r2SCAN meta-GGA gives the InAlP2 (110)–Ti5Si3 interface an interface energy E_int of 0.58 J/m2.

r2SCAN meta-GGA gives the InP (100)–NbC interface an interface energy E_int of 0.86 J/m2.

r2SCAN meta-GGA gives WC on InAlAs2(001) an interface energy E_int of 2.79 J/m2.

r2SCAN meta-GGA predicts that Ti3SiC2 on AlGaN2(0001) has an interface energy E_int of -1.27 J/m2.

r2SCAN meta-GGA gives YIr2 on N-terminated diamond(110) an interface energy E_int of 6.06 J/m2.

r2SCAN meta-GGA predicts that the AlGaAs2 (110)–Ti interface has an interface energy E_int of -0.83 J/m2.

r2SCAN meta-GGA predicts that the 4H-SiC (000-1)–Hf3Rh5 interface has an interface energy E_int of 1.39 J/m2.

r2SCAN meta-GGA gives the 4H-SiC (000-1)–TiSe interface an interface energy E_int of 2.06 J/m2.

r2SCAN meta-GGA predicts that BaSi on Si(111), with segregated Be has an interface energy E_int of 0.58 J/m2.

r2SCAN meta-GGA predicts that the diamond (110)–Mo interface has an interface energy E_int of 3.72 J/m2.

r2SCAN meta-GGA gives the H-terminated diamond (111)–TaB2 interface an interface energy E_int of 1.17 J/m2.

r2SCAN meta-GGA gives the AlGaN2 (10-10)–Gd interface an interface energy E_int of -1.79 J/m2.